* BaTeSe2 (No. 99): LAK average volume per atom 33.2 Å3/atom